PBEsol ΔSCF on r2SCAN+rVV10 geometries predicts that a surface Ni atom (bonded to H and 4 Si, and to Si of the adsorbate; 0.1 Å above the adsorbate-free surface's top heavy atom) beside intact adsorbed SiH2(NHtBu)2 on clean (010)-oriented NiSi surface (Pnma convention, b shorter than a and c) (adsorbed at an areal density of 0.44/nm²) (remark: its lab check passed, but had no case like this; the thin slab distorts; the surface is metastable, as it has a lower form) has a ΔBE(Ni 2p3/2) vs. the substrate peak of -0.21 eV.